Calculated properties

LiI (Fm3̄m, No. 225) by B3LYP → ω_TO(Γ) 27.8 cm-1; vs experimental value: zone-centre TO phonon 144 cm⁻¹ (NaCl structure)